Computed values

* ErSeO3Cl [Pnma, orthorhombic]: HSE06 (remark: doubtful) computed band gap 5.7 eV